Calculated properties

crystal	symmetry	case	theory	remark	N↑ − N↓ summed over all Ga atoms [electrons]	N↑ − N↓ summed over all Mg atoms [electrons]	N↑ − N↓ summed over all N atoms [electrons]	N↑ − N↓ summed over all O atoms [electrons]
cubic MgO	No. 225	N-Ga pair (N_{O}–Ga_{Mg}), charge -1, spin 1/2, about C4v symmetry	PBEsol on HSE06 geometries	this charge is never the stable one	0.31	0.18	0.06	0.44